DFT results

Sc4InGeC2 in P-6m2 was studied in SevenNet-l3i5 (machine-learned potential), where its bulk modulus equals 92 GPa.
Within MACE-MPA-0 (machine-learned potential), ZrNi4Cu in F-43m is found to have a bulk modulus of 182 GPa.
AlInGa2S4Se2 in P1 was studied in PBEsol (remark: doubtful: it relaxed to a cell whose proportions differ from the given one's by over 8%), where its bulk modulus equals 31 GPa.
Within PET-OMat-S+D3(BJ) (machine-learned potential), PSeCl in P3m1, no. 156 is found to have a bulk modulus of 27 GPa.
intermetallic BaPt4In in F-43m, no. 216 was studied in HSE06, where its bulk modulus equals 136 GPa.
Within PBEsol, intermetallic ScZr3 in Pmm2, no. 25 is found to have a bulk modulus of 88 GPa.
ordered Cs0.5Rb0.5AsF4 in C2, no. 5 was studied in SevenNet-l3i5+D3(BJ) (machine-learned potential), where its bulk modulus equals 14 GPa.
intermetallic IrPdCuGa in F-43m, no. 216 was studied in rev-vdW-DF2, where its bulk modulus equals 199 GPa.
intermetallic Ti2Ni5Pd in I4/mmm, no. 139 was studied in EAM (force field), where its bulk modulus equals 125 GPa.
Within PBEsol, Zn3Se2Te in Imm2, no. 44 is found to have a bulk modulus of 59 GPa.
Within PBEsol, the calcium magnesium tungsten oxide CaMg2WO6 in R3, no. 146 is found to have a bulk modulus of 129 GPa.
the cadmium antimonide CdSb2 in I4122, no. 98 was studied in PBEsol, where its bulk modulus equals 36 GPa.
Within PBEsol, intermetallic TiCu3Zn4 in P4/mmm, no. 123 is found to have a bulk modulus of 130 GPa.
intermetallic Mg2Y3Zn in P-3m1, no. 164 was studied in PET-OMAD-S (machine-learned potential), where its bulk modulus equals 46 GPa.
Within PBEsol, ordered Cd0.25Hg0.75Te in I-42m, no. 121 is found to have a bulk modulus of 42 GPa.
intermetallic Ti6CuPd in Pm-3, no. 200 was studied in PBEsol, where its bulk modulus equals 140 GPa.
the cesium platinum sulfide Cs2PtS2 in Immm, no. 71 was studied in HSE06, where its bulk modulus equals 34 GPa.
Within PBEsol, Ti4CN2O in P2/m, no. 10 is found to have a bulk modulus of 272 GPa.
Within SevenNet-0 (machine-learned potential), the barium lanthanum iron oxide Ba2LaFeO6 in Fm-3m, no. 225 (remark: not the ground state) is found to have a bulk modulus of 98 GPa.
Within PET-OMAD-S (machine-learned potential), InB4P4Sb in I-4 is found to have a bulk modulus of 126 GPa.
Within PBEsol, the sodium thallium copper telluride NaTlCu2Te2 in P-3m1, no. 164 is found to have a bulk modulus of 39 GPa.
Ag2CdSnS2Se2 in Fmm2 was studied in SevenNet-l3i5 (machine-learned potential), where its bulk modulus equals 46 GPa.
Within PET-OMAD-S+D3(BJ) (machine-learned potential), ordered Ga0.5Al0.5Se in P-6m2, no. 187 is found to have a bulk modulus of 39 GPa.
intermetallic NbAgCo3Ni in R3m, no. 160 was studied in r2SCAN (remark: doubtful), where its bulk modulus equals 189 GPa.